Simulation summary

compound & system & functional & remark & result \\
\hline
cassiterite (tin dioxide) & N_O center, uncharged, spin moment 1 μB per defect, 1e20 defects per cm³ & r2SCAN + T-matrix and Boltzmann transport & this method missed its lab check; leaves out scattering by the defect's spin or reorientation & average inverse relaxation time for phonon-defect scattering at 1.5 THz (mass term only) 0.00020 ns⁻¹; average inverse relaxation time for phonon-defect scattering at 2 THz (mass term only) 0.00059 ns⁻¹; average inverse relaxation time for phonon-defect scattering at 3 THz (mass term only) 0.0026 ns⁻¹; average inverse relaxation time for phonon-defect scattering at 4 THz (mass term only) 0.013 ns⁻¹; average inverse relaxation time for phonon-defect scattering at 6 THz (mass term only) 0.20 ns⁻¹; average inverse relaxation time for phonon-defect scattering at 8 THz (mass term only) 4.2 ns⁻¹ \\
InGaZnO₄ (amorphous) & In atom (with a share of the trapped electrons; neighbours O at 2.14, 2.18, 2.30 and 2.32 Å; nearest metal Ga at 2.61 Å; 1.52 Å from the defect) at an O vacancy holding one H (charge -1; as H on metal; the missing O was bonded to 1 In, 1 Ga and 1 Zn; nearest metals In at 1.5 Å, Ga at 1.6 Å, Ga at 2.6 Å, Ga at 3.5 Å and Ga at 3.6 Å) & HSE06 on r2SCAN geometries & such values missed their lab check, which had only other elements; a learned potential made the glass; the structure isn't a minimum in HSE06; metals trap two of the electrons, and in HSE06 such forms are almost never as stable as charge +1 & QCC C_Q for In-115 -292 MHz; asymmetry ηQ of the quadrupole coupling tensor 0.53 \\